Al2Fe5Si (space group Fmmm), Ga dopant on an Al site (Ga(Al)), 1-in-8 replacement
functional: PET-OMat-S (machine-learned potential)
ΔE_sub: 0.63 eV

CaAu2Zn2Ga2 (space group R-3m)
functional: PET-OMat-S (machine-learned potential)
second-order elastic constant C44: 7.27 GPa
νH: 0.396

matlockite-type BaFI(100) surface, slab thickness = 4.6 Å
functional: PBEsol
surface energy per unit area: 0.24 J/m2

Al2InNP2 (space group Imm2)
functional: r2SCAN+D4
average electron effective mass: 0.19 m_0